First-principles data

With DFT-PBEsol, we obtain for NaGaCl<sub>3</sub>Br (Cm) an average electron effective mass of 0.63 mₑ.
Calculations on NaAgH<sub>2</sub>S<sub>2</sub> (Pm) with DFT-PBEsol yield an average electron effective mass of 0.27 mₑ.
With r2SCAN+D3(BJ), we obtain for C<sub>7</sub>BrF<sub>4</sub>N (Pna2<sub>1</sub>) an average electron effective mass of 3.15 mₑ.
Calculations on C4Se6 (P21/c) with HSE06+D3(BJ) (remark: doubtful) yield an average electron effective mass of 1.39 mₑ.
With DFT-r2SCAN, we obtain for GaAl<sub>4</sub>As<sub>4</sub>Sb (Imm2) (+1.5% biaxial (001) strain at constant perpendicular cell length) an average electron effective mass of 0.14 mₑ.
With DFT-r2SCAN, we obtain for Mg<sub>2</sub>LaTaO<sub>6</sub> (R-3) (under uniaxial strain of +1% in the [11-20] direction) (remark: doubtful) an average electron effective mass of 1.23 mₑ.
With rVV10, we obtain for C<sub>9</sub>H<sub>8</sub>ClNO<sub>3</sub> (P-1) (at a pressure of 3 GPa) an average electron effective mass of 2.26 mₑ.
Calculations on K3SeF (Pm-3m) (on the lattice of K3TeF) with SCAN yield an average electron effective mass of 0.32 mₑ.